DFT results

Calculations on a neutral native Ca interstitial in AgCa2 in Pnma, No. 62 (24-atom cell, Ca-rich growth conditions) with PET-OMat-S (machine-learned potential) yield a formation energy of 1.51 eV.
Calculations on the neutral H interstitial in Ca5CoO6 in C2/m, No. 12 (36-atom simulation cell) with r²SCAN+rVV10 yield a theoretical widest gap near the Fermi level of 1.002 eV and a theoretical gap between filled and empty levels of 0.254 eV.
Calculations on ordered Sn0.75Ge0.25Se(110) surface in P2/c, No. 13 (10.5 Å thick layer) with DFT (r2SCAN) yield a theoretical band gap of 0.66 eV.
With r²SCAN+rVV10, we obtain for Sn replacing Se in 2H-tungsten diselenide (1 of 16 replaced) (remark: doubtful: it includes the strain energy of another functional's geometry) a substitution energy of 3.25 eV.